DFT results

When Mn-doped Si (Fd-3m, 3.12 at.% substitutional Mn, 1.5×10²¹ cm⁻³) (periodic array of neutral dopants, at the undoped r2SCAN lattice, no spin-orbit coupling) is calculated with LAK on r2SCAN geometries (remark: not checked against measurements; its carriers are neither clearly free nor bound; the valence band edge is ill-defined), the calculated Mn d in-gap level position (majority spin, mean) relative to the valence band maximum is 0.37 eV, the calculated low-energy edge of the majority-spin manganese d level in the forbidden gap, referenced to the valence band top is 0.14 eV, the calculated top of the spin-majority Mn d states within the gap relative to the valence band maximum is 0.89 eV, the filling of the majority-spin Mn d level in the gap is 52 % and the fraction on Mn of the majority-spin Mn d level in the gap is 35 %.